According to MACE-MPA-0 (machine-learned potential), ordered YP0.5Sb0.5 (P4/mmm) has an elastic modulus C44 of 35.22 GPa, a Hill-averaged Poisson ratio of 0.220, a longitudinal wave velocity of the polycrystalline aggregate of 5.079 km s⁻¹, a polycrystalline transverse sound velocity of 3.041 km s⁻¹ and a Debye temperature derived from elastic moduli of 335.8 K. According to AM05, Sc5Ga3N8 (Pmmm) has a calculated band gap of 0.6 eV.